cubic ruthenium monoaluminide (RuAl) (space group Pm-3m), Ga randomly substituted for Al, c = 6.1/100 per lattice site, or 12% relative to Al sites only by PBEsol -> d_min(Ga–Ga) 2.99 Å, closest Ga···Al contact 2.97 Å, closest Ga···Ru contact 2.55 Å, d_min(Al–Al) 2.94 Å, closest Al···Ru contact 2.56 Å, d_min(Ru–Ru) 2.93 Å